Ti3O (P-31c), chlorine at the oxygen position (Cl_O) (site 1 of 2), 1/12 substitution by r2SCAN+rVV10 -> substitution energy 5.3 eV
Al2GaP3 (P3m1), lead at the aluminum position (Pb_Al) (site 2 of 2), 1/8 substitution by DFT (PBEsol) (remark: doubtful: it includes the strain energy of another functional's geometry) -> substitution energy 2.5 eV
InGaAl2N4 (P-42m), lead at the indium position (Pb_In), 1/4 substitution by r2SCAN meta-GGA (remark: doubtful: it includes the strain energy of another functional's geometry) -> substitution energy 3.2 eV
chalcopyrite AgGaTe2, lead at the silver position (Pb_Ag), 1/8 substitution by SCAN (remark: doubtful: it includes the strain energy of another functional's geometry) -> substitution energy 1.3 eV